Computed values

| Compound | Symmetry | System | Theory | Remark | Result |
|---|---|---|---|---|---|
| substitutional germanium on an ruthenium site in a-Ru₃₇Ta₃₇N₂₆ | - | avg. over sites | PBEsol on r2SCAN geometries | not checked against measurements; a learned potential made the glass; some hops end in hardly any well; only 1 site gave a value; sites were chosen for an easy hop of the host's atom | activation barrier for a jump into an adjacent vacant Ru site 1.27 eV |
| bare GaAs(110) | - | N atom (in H3N2; bonded to 2 H and N, and to Ga of the surface) of the adsorbed product of the step N2H4 → NHNH2* + H* (N2H4 dissociates at a bond to H), coverage 0.74 per nm² | r2SCAN+rVV10 | the product may have lower forms | minimum N–H bond length 1.02 angstrom; longest N–H bond 1.03 angstrom; r(N-N) 1.47 angstrom; N(adsorbate)-Ga(surface) bond distance 2.20 angstrom; height above the topmost non-hydrogen atom of the adsorbate-free surface 1.1 angstrom |
| α-cristobalite SiO2(101) with 4.9 single silanols per nm² | - | reaction O-Si(OEt)3* + N2H4 → O-Si(OEt)2(NHNH2)* + EtOH (co-reactant's ligand exchange; following O-H* + Si(OEt)4 → O-Si(OEt)3* + EtOH; the grafted Si is bonded to one O of the surface), 1.63 nm² cell | HSE06-D3(BJ)//r2SCAN+rVV10 | r2SCAN+rVV10 missed its lab check on barriers; a higher saddle may lie on the way | ΔE‡ relative to the adsorbed reactants 1.44 eV; relative energy of the TS (separated reactants = 0) 0.57 eV; back-reaction barrier from the surface-bound products 0.63 eV; overall energy barrier including desorption (largest rise from any state to a subsequent one) 1.44 eV |
| aminated monoclinic HfO2(001), with 3.8 bridging NH2 and 3.8 bridging OH per nm² | - | one impact of a neutral 25 eV Ar atom, incident along the normal, aimed at a point 0.1 Å from the highest Hf atom, on a line that passes 1.90 Å from H 1.2 Å above the top and 1.82 Å from N 0.4 Å above the top, slab at 0 K, at the moment of the greatest force on the projectile | r2SCAN+rVV10 on r2SCAN geometries | not checked against measurements; one trajectory, not a mean | potential energy referenced to the undisturbed surface and a distant projectile 18.77 eV |
| SiH3Cl adsorbed on Co/Si-terminated CoSi(100) precovered with 3.2 Me-amd per nm² | - | 1.56 nm² cell, Me-amd: N,N'-dimethylacetamidinate | r2SCAN+rVV10//rev-vdW-DF2 | the same calculation in rev-vdW-DF2 missed its lab check on clean surfaces; the surface itself rearranges; the layer rearranges into a higher form than its reference, and a lower one may exist; it may split as it lands; the layer has a lower arrangement that the search missed; the slab's lower magnetic state isn't used; the clean surface's cell may differ in width | adsorption energy difference from the bare surface (positive if weaker) 1.06 eV |
| anatase TiO₂ | - | Hᵢ–Mg(Ti) pair, charge 0, spin 1/2, about Cs symmetry, nucleus: H with 1 O at 0.97 Å, part of the defect, 4.58 Å from the atom with the most spin | DD-PBE0 on HSE06 geometries | this charge is never the stable one | ¹H isotropic hyperfine coupling constant -0.01 MHz; ¹H anisotropic hyperfine constant b (A∥ = a + 2b) 0.70 MHz; site spin magnetisation (Voronoi-cell integration) 0.000 electrons |
| SiHF₃* on Si-terminated HfSi(210) (cell axes b < c < a) | - | - | optB88-vdW//rev-vdW-DF2 | the same calculation in rev-vdW-DF2 missed its lab check on binding energies; some starts fell apart, so it may be short-lived | Gibbs free energy change on adsorption (harmonic) at 200 °C and 10 Pa 0.22 eV; Gibbs free energy change on adsorption (harmonic) at 300 °C and 10 Pa 0.47 eV; Gibbs free energy change on adsorption (harmonic) at 400 °C and 10 Pa 0.73 eV |
| Ta_4 cluster on uncovered β-Si₃N₄(0001) | - | most stable configuration found, no reaction with the surface | r2SCAN+rVV10 | this method missed its lab check; an atom lies within the surface; rests on an intact structure that is metastable against reacting with the surface; the surface is metastable, as it has a lower form | E/atom above the bulk metal 0.64 eV; per-atom atomization energy of the supported cluster, to free atoms and the bare surface 7.66 eV; fragmentation energy into adsorbed clusters of 2 and 2 atoms 0.07 eV |
| non-crystalline In-Zn oxide of metal composition In:Zn = 1:1 | - | Zn atom (bonded to 4 O at 1.90 to 2.03 Å) (the lower in coupling of 2 such), defect-free, melt-quenched sample 5 | HSE06 on r2SCAN geometries | such values missed their lab check; a learned potential made the glass | zinc-67 quadrupolar coupling C_Q 18.5 MHz |
| clean InP (110) | - | reaction Zn(CH3)2(g) → ZnCH3* + CH3* (dissociative adsorption; ZnCH3 goes to the P atom and CH3 to the In atom) at two top atoms that face each other across a trough (bare In and bare P), 1.47 nm² surface cell | HSE06-D3(BJ)//r2SCAN+rVV10 | not checked against measurements | E_ads of the unreacted molecule (negative = bound) -1.05 eV; product energy referenced to the separated reactants -1.01 eV |
| Cu at the coincidence boundary between Ir (111) and hexagonal wurtzite AlN (0001̄) terminated by N | - | energetically preferred site, 0.77 nm² of interface per solute atom, 4:3 surface cells matched at 30°, mismatch strain of 1% and 1% taken up by AlN | r2SCAN meta-GGA | an idealized interface, with no sites tried inside the AlN | d_min(Cu-Ir) at the Cu solute 2.53 angstrom; d_min(Cu-Al) at the Cu solute 2.69 angstrom; d_min(Cu-N) at the Cu solute 2.87 angstrom; Bader charge of the copper solute 0.39 e; Hirshfeld magnetic moment of the Cu solute 0.00 μ_B; V_Voronoi of the Cu solute 14.0 Å³ |
| Si–O bond hydrolysis of Si(OH)₃-OH in water | - | without additional explicit water molecules, etchant 1 mol L⁻¹, associative route | LC-ωPBE-D3(BJ)/SMD//B3LYP-D4 | this method missed its lab check | Gibbs free energy barrier at 25 °C (largest rise from the reactants or any preceding minimum) 138.9 kJ mol⁻¹; log10 of the Eyring rate constant per bond (s⁻¹) in pure water at 25 °C -11.5 |
| gas-phase dissociative electron attachment e⁻ + Pt(vtms)(CO)2 → Pt(CO)2⁻ + SiMe3(vinyl) | - | vtms: vinyltrimethylsilane | ωB97M-V//ωB97X-D3(BJ) | not checked against measurements | thermochemical threshold at 0 K 0.48 eV |
| amorphous oxide with a metal composition of In:Ga:Zn = 10:1:1 | - | O atom (neighbours In at 2.04 Å (which has 5 O), In at 2.11 Å (5 O), In at 2.14 Å (5 O); 2.62 Å from the defect) at an O vacancy (charge +2; the missing O was bonded to 4 In; nearest metals In at 2.1 Å, In at 2.4 Å, In at 2.4 Å, In at 2.7 Å and In at 3.6 Å) | r2SCAN ΔSCF | not checked against measurements; a learned potential made the glass; without the cell's charged background, about 0.2 eV higher per unit of positive charge | O 1s binding energy relative to the average for oxygen in the defect-free film -0.21 eV |
| clean InN (112̄0) | - | reaction SiH4(g) → SiH3* + H* (dissociative adsorption; SiH3 goes to the N atom and H to the In atom) at two bonded surface atoms (bare In and bare N), 1.40 nm² surface cell | r2SCAN+rVV10 | not checked against measurements | product energy referenced to the separated reactants -2.16 eV |
| CH₃CH₂I* decomposition to CH₃CHI* + H* over Mo(110) in the presence of coadsorbed ethylcyclopentadienyl (EtCp) at 2.3 nm⁻² | - | surface cell area 1.75 nm² | harmonic transition-state theory on optB88-vdW//rev-vdW-DF2 | the same calculation in rev-vdW-DF2 missed its lab check on clean surfaces' barriers; may be too fast, as any rise to the separated fragments isn't counted; a reactant or product has no intact minimum; further bonds break past the saddle | log10 k_fwd (s⁻¹) at 200 °C 1.1; log10 k_fwd (s⁻¹) at 300 °C 3.0; log10 k_fwd (s⁻¹) at 400 °C 4.4 |
| pseudomorphic Si on Si0.75Ge0.25(001) | - | Si atom (bonded to 1 H at 1.60 Å, 2 Si at 2.34 Å and 1 Ge at 2.38 Å; bonded to the added H; 7.3 Å into the Si0.75Ge0.25 from the interface) at interstitial H (charge +1; 8.2 Å into the Si0.75Ge0.25 from the interface) in a stack | HSE06 hybrid DFT | one small model of the interface | ground-state intrinsic atomic orbital (IAO) charge on the silicon atom 0.24 e |
| Ge | - | Ptᵢ center, charge state q = 0 | DFT (PBEsol) | from a small supercell, whose images affect the defect strongly; the host's gap nearly or wholly closes in this functional; rough, as an atom is too loosely held to be harmonic; sensitive to a small gap between the defect's levels | radial force constant kr between Pt and each of its 6 nearest Ge neighbours 4.7 eV/Å² |
| α-MoTe₂ | - | Niᵢ center, at the chemical-potential limit giving the lowest formation energy, Δμ(Ni) = -0.07 eV (elemental reference) | r2SCAN+rVV10 with HSE06 band edges | a lower state may be missing; not checked against measurements | charge-state +1 formation energy (EF at the VB maximum) 0.53 eV; charge-state 0 formation energy (EF at the VB maximum) 0.84 eV; charge-state -1 formation energy (EF at the VB maximum) 2.12 eV; charge-state -2 formation energy (EF at the VB maximum) 3.69 eV; midgap formation energy 0.84 eV |
| amorphous Ga-Zn oxide (Ga:Zn = 1:1) | - | Zn atom (bonded to 4 O at 1.89 to 2.00 Å), defect-free, quenched sample 8 | r2SCAN meta-GGA | such values missed their lab check; a learned potential made the glass | zinc-67 quadrupolar coupling C_Q -17.8 MHz; EFG asymmetry parameter η 0.14 |
| F at the Σ9 (114)[1-10] symmetric tilt grain boundary in fcc Cu | - | substituting for Cu 0.6 Å from the boundary plane, one solute atom per 1.08 nm² | r2SCAN meta-GGA | this method missed its lab check | solute segregation energy, referenced to a substitutional site in bulk Cu (negative values favour segregation) -0.48 eV |
| GaP (F-43m) with Cd replacing 1.56% of the Ga atoms (3.9×10²⁰ cm⁻³) | - | neutral dopants arranged periodically, fixed undoped r2SCAN cell, without spin-orbit interaction | TASK on r2SCAN geometries | not checked against measurements | carrier group velocity at the Fermi surface divided by that of the pristine host band, corrected for the array's zone folding 0.91; Fermi-surface spectral weight of the unfolded band 82 %; Cd band character at EF 3.7 %; fraction of the band on the replaced host atom prior to doping, at the Fermi surface 0.4 % |
| SiH₂I₂* → SiHI₂* + H* step on Si-terminated Mo₃Si(110) at a CO precoverage of 3.0 nm⁻² | - | surface cell area 1.35 nm² | harmonic transition-state theory on optB88-vdW//rev-vdW-DF2 | the same calculation in rev-vdW-DF2 missed its lab check on clean surfaces' barriers; it may split as it lands | log10 k_fwd (s⁻¹) at 200 °C 12.3; log10 k_fwd (s⁻¹) at 300 °C 12.5; log10 k_fwd (s⁻¹) at 400 °C 12.6 |
| ordered Hf₀.₅Zr₀.₅O₂ | Pc | Ta(Hf)–F(O) pair, polar orthorhombic phase, Hf and Zr in alternate (001) planes, charge -1, spin 1/2, on the O site with 2 Hf and 2 Zr at a mean 2.19 Å, about C1 symmetry, nucleus: Zr with 7 O at 2.04 to 2.31 Å, 3.17 Å from the atom with the most spin | r2SCAN on HSE06 geometries | this charge is never the stable one | site spin magnetisation (Voronoi-cell integration) 0.102 electrons |
| LiRh₃ | Imm2 | no grain boundaries, completely diffuse surface scattering, orientation average | RPBE + a Boltzmann size-effect model | not checked against measurements; its bulk resistivity comes from a calculation that missed its lab check | thin-film resistivity at 295 K and 5 nm thickness 22.6 μΩ cm; thin-film resistivity at 295 K and 10 nm thickness 18.6 μΩ cm; thin-film resistivity at 295 K and 20 nm thickness 16.6 μΩ cm; thin-film resistivity at 295 K and 50 nm thickness 15.4 μΩ cm |
| the reaction RhCl(CO)2* + B* → Rh(CO)2* + BCl* on Rh(100) | - | - | harmonic transition-state theory on optB88-vdW//rev-vdW-DF2 | the same calculation in rev-vdW-DF2 missed its lab check on barriers | log₁₀(k1/s⁻¹), forward step, per site with θ = 1 for each adsorbed reactant, T = 200 °C 5.1; log₁₀(k1/s⁻¹), forward step, per site with θ = 1 for each adsorbed reactant, T = 300 °C 6.5; log₁₀(k1/s⁻¹), forward step, per site with θ = 1 for each adsorbed reactant, T = 400 °C 7.4; base-10 logarithm of the per-site reverse rate constant in s⁻¹ at 300 °C and unit coverages 7.5 |
| an adatom of Nb on free-standing monolayer 2H-WS2 | - | - | HSE06 hybrid DFT | the same atoms are lower as another defect; not checked against measurements | binding energy of the free neutral atom to the sheet (positive if bound) 1.54 eV |
| hexagonal La₂O₃ | P3̄m1 | Ge(La) center, charge 0, spin 1/2, about C3v symmetry, nucleus: La with 7 O at 2.38 to 2.76 Å, 5.22 Å from the atom with the most spin, mean of 3 alike | PBEsol on HSE06 geometries | this charge is never the stable one; the isotropic part lacks core polarization | ¹³⁹La isotropic hyperfine coupling constant 13.5 MHz; lanthanum-139 axial hyperfine parameter b (with A∥ = a + 2b) 0.24 MHz |
| non-crystalline In-Ga oxide of metal composition In:Ga = 1:5 | - | H that isn't a hydroxyl's at an O vacancy holding one H (charge 0; with one electron trapped on metals) | LAK on r2SCAN geometries | not checked against measurements; a learned potential made the glass; such forms are almost never the stable ones; some sites may ionize in a larger cell; some sites aren't minima in HSE06; some sites have a separate and much higher structure than the next lower charge's | average isotropic ¹H hyperfine coupling constant over 25 sites 45 MHz; lowest ¹H Fermi contact hyperfine coupling among 25 sites 3.0 MHz; maximum isotropic hfc constant for ¹H (25 sites) 264 MHz; 1σ spread in A_iso(¹H) across 25 sites 61 MHz; isotropic ¹H hfcc, average of the 6 sites where it's bound to 1 Ga 45 MHz; isotropic ¹H hfcc, average of the 9 sites where it's bound to 2 Ga 27 MHz |
| AlSb (F-43m) with Ge replacing 3.12% of the Sb atoms (5.4×10²⁰ cm⁻³) | - | periodically repeated neutral impurity, at the pure host's r2SCAN+rVV10 lattice constants, SOC not included | TASK on r2SCAN geometries | the same calculation in HSE06 missed its lab check | optical m* for p-type carriers 0.412 m_e; intraband plasma frequency 1.34 eV |
| B_1 on Fe(100) | - | - | RPBE | - | shortest interatomic distance to Fe at the top of the lowest hopping barrier 1.90 angstrom; transition-state height above the clean surface's topmost atom, for the lowest-barrier hop 0.22 angstrom; QTAIM (Bader) charge at the saddle point of the lowest-barrier hop -0.49 e; Hirshfeld spin moment (absolute value) of the diffusing adatom at the top of the lowest hopping barrier 0.15 μ_B |
| first transition state in the aqueous cleavage of the Si-Si bond of Si(OH)3-SiH2PH2 (a cluster model of phosphorus-doped silicon) by water | - | 3 further explicit waters, in pure water, associative path; at this point: Si-O forms | B3LYP-D4/C-PCM | - | d(Si–Si) for the bond to the leaving group 2.338 angstrom; imag. freq. (abs. value) 90 cm^-1; length of the partially formed Si-O bond 2.247 angstrom; angle between the forming bond and the leaving-group bond 84 ° |